Calculated properties

With HSE06 (relaxed in HSE06), we obtain for interstitial H in amorphous In-Ga-Zn oxide (In:Ga:Zn = 4:1:1) (174-atom sample no. 6, Fermi level at the conduction band minimum, against ½H2) (remark: a learned potential made the glass; not checked against measurements; includes a lasting rearrangement of the glass) an E_form at the most stable site (OH beside 2 trapped e⁻, q = -1) of -0.66 eV.
Calculations on O-site vacancy in amorphous quaternary In–Ga–Zn–O, In:Ga:Zn = 5:1:6 (simulation cell of 162 atoms, sample ID 4, Fermi level at the conduction band bottom, energies vs. ½O₂) with r2SCAN (remark: a learned potential made the glass; not checked against measurements; corrected for the glass's own relaxation; the neutral vacancy may ionise in a larger cell) yield a ΔE_f of the most stable configuration among the sites, q = 0 of 2.94 eV.